When an N atom (in C8H24N4Ta; bonded to 2 C and Ta) of reacted Ta(NMe2)5 (split into C8H24N4Ta (on W) and C2H6N (on W)) on pristine W(110) (at a coverage of 0.88/nm²) is calculated with RPBE ΔSCF on r2SCAN+rVV10 geometries (remark: not checked against measurements; other products may be lower; the hole is probably overscreened in this small cell; a charge-transfer final state, so the main line may lie higher), the core-level N 1s binding-energy shift (relative to N bonded to 2 C and Ta in gaseous Ta(NMe2)5, a mean over 5 such atoms, after adding the adsorbate-free surface's work function) is -0.07 eV.

When Si-N bond scission by aqueous HF in SiF3-N(SiH3)2 (a model cluster for Si3N4) (associative path, 1 extra explicit water, 1 M etchant) is calculated with ωB97M-V/SMD//B3LYP-D4 (remark: this method missed its lab check), the electronic energy of the third intermediate (an adduct) with respect to the isolated reactants is -86.4 kJ/mol and the ΔE_elec of the product complex vs. separated reactants is -94.5 kJ/mol.

When an N atom (in C12H31MoN4, which has no bond to the surface; bonded to H, 2 C and Mo) of reacted Mo(NtBu)2(NMe2)2 (turned into C12H31MoN4 (with H from the slab, with no bond to the surface)) on Ru(0001), with a full layer of H in fcc hollows (coverage 0.63 per nm²) is calculated with r2SCAN ΔSCF on r2SCAN+rVV10 geometries (remark: not checked against measurements; other products may be lower), the initial-state part of the N 1s shift (relative to N bonded to 2 C and Mo in gaseous Mo(NtBu)2(NMe2)2, after adding the adsorbate-free surface's work function) is 3.83 eV.

When Ti on Hf's site next to interstitial H in monoclinic HfO2 in P21/c (net spin 1 μB at charge 0 and 0 μB at charge -1, in a metastable form at charge 0) is calculated with HISS (remark: one charge is never the lowest (negative U); a lower electronic state was found; such values missed their lab check), the ΔE_rel at q = 0, initial geometry q = -1 is 3.90 eV and the ΔE_rel at q = -1, initial geometry q = 0 is 2.23 eV.

We ran DD-PBE0 on HSE06 geometries on F at an interstitial site complexed with Ga-site Mg in gallium(III) nitride (charge -1, spin 1/2, about Cs symmetry, nucleus: Ga with 4 N at 1.89 to 1.96 Å, 1.89 Å from the atom with the most spin) and found that its ⁶⁹Ga quadrupole coupling constant is 18.8 MHz and its Voronoi atomic spin population ρ is -0.001 electrons.

When the [WO2(C3H4O3)(OH)(H2O)]⁻ anion in water (distorted octahedral, singlet, ligand bound by 1 alcohol O and 1 carboxyl O; ligand, in any protonation state: L-lactate) is calculated with B3LYP-D4/C-PCM with no outer waters, the bond length from W to the ligand's alcohol O is 1.950 Å, the tungsten–carboxyl oxygen bond length is 2.172 Å, the minimum W–oxo bond distance is 1.741 Å, the longest W–O_oxo bond length is 1.754 Å, the W–O(hydroxo) bond length is 1.946 Å and the bond length R(W–OH₂) is 2.431 Å.

We ran r2SCAN on self-trapped holes (a peroxide at charge +2) in amorphous In-Ga oxide (In:Ga = 1:5) (on atoms within a few Å of an O site at the top of the valence band, originally bonded to Ga at 1.85 Å, Ga at 1.90 Å, In at 2.23 Å) (remark: a learned potential made the glass; not checked against measurements, and a related check on crystals missed; a single hole may be bound too weakly; one site in one model) and found that its transition level ε(+/2+) measured down from the CBM is 1.92 eV, its transition level ε(0/+) measured down from the CBM is 2.09 eV, its transition level ε(+/2+) measured from the VBM is 0.23 eV and its transition level ε(0/+) measured from the VBM is 0.06 eV.

We ran LAK on r2SCAN geometries on an O atom (bonded to 3 Ga; 1.56 Å from the defect) at interstitial H (charge +1; as a hydroxyl; nearest metals Ga at 2.4 Å, Zn at 2.5 Å, Zn at 2.5 Å, Ga at 2.6 Å and Ga at 2.8 Å) in a-GaZnO (Ga:Zn = 5:1) (remark: such values missed their lab check; a learned potential made the glass; the sign means little, as η is near 1) and found that its ¹⁷O quadrupolar coupling constant C_Q is -3.57 MHz.

When one N2 molecule in glassy Nb2O5 (lowest-energy interstitial site of one cell, centre 2.77 Å from the nearest pristine host atom, shortest contact with the host N···O 2.78 Å) is calculated with r2SCAN+rVV10 (remark: not checked against measurements; a learned potential made the glass), the incorporation energy E_inc (free-gas reference, negative means bound) is -0.24 eV and the zero-point correction to the dissolution energy is 0.04 eV.

We ran r2SCAN+rVV10 on MoF6 on the bare Y2O3(111) surface, bixbyite structure (coverage 0.52 × 10¹⁴ cm⁻², molecular state) (remark: at best metastable, as a reacted form is lower in r2SCAN+rVV10) and found that its Bader charge on the adsorbate (net, positive for electron loss) is -0.66 e and its vacuum level shift ΔE_vac due to adsorption is 0.75 eV.

We ran transition-state theory on r2SCAN+rVV10 on the reaction Mg-O + NH3 → Mg-NH2 + H-O of one molecule with one Mg-O bond in glassy CaMgSi2O6 (at one 2.19 Å bond picked as typical, with the attacked Mg bonded to 6 O, and the leaving O to 1 Si, 2 Mg and 1 Ca at angles of 93°, 113° and 138° to the bond) (remark: not checked against measurements; a learned potential made the glass; other bonds change too; the search is unsure in glasses with a metal; no tunnelling or back reaction) and found that its log10 per-bond rate (s⁻¹, equilibrated with 1 bar of gas, 400 °C) is -7.4 and its log10 per-bond rate (s⁻¹, equilibrated with 1 bar of gas, 900 °C) is -2.2.

When a substitutional Ge at the Ga dangling-bond site (three N neighbours) near the interface between SiO2 and the polar faces of Al0.25Ga0.75N (within Al0.25Ga0.75N at 0.6 Å from interface 1, formed by SiO2 and the metal-polar (0001) surface of Al0.25Ga0.75N) is calculated with HSE06 (remark: one site in one model; includes a wider rearrangement of the stack; this method missed its lab check), the thermodynamic charge-state transition energy (+2/+1) from the valence band top of Al0.25Ga0.75N is 1.29 eV and the thermodynamic charge-state transition energy (+1/0) from the valence band top of Al0.25Ga0.75N is 1.80 eV.